Sc2Zn2O5 (space group R3m)
functional: r2SCAN, Reuss's bound at 300 K
r2SCAN Reuss-averaged bulk modulus at 300 K: 155.0 GPa

beryllium silicate (space group I-4)
functional: r2SCAN, Reuss's bound at 300 K
r2SCAN Reuss-averaged bulk modulus at 300 K: 153.1 GPa
experimental value: Be2SiO4 (phenacite, R-3): bulk modulus 212.8 GPa (single crystal, 298 K, adiabatic)